Within PBE, the ordered Ga0.5Al0.5P(11-20) surface in R3m (3.9 Å thick) (remark: doubtful: it includes the strain energy of another functional's geometry) is found to have an E_surf of 0.67 J/m^2.
Within PW91, the (111) surface plane of ferrite (Fe) (7.3 Å thick) (remark: doubtful: it includes the strain energy of another functional's geometry) is found to have an E_surf of 2.90 J/m^2. Experimentally, Fe (α (bcc), Im-3m) has a mean surface energy of 2.2 J/m².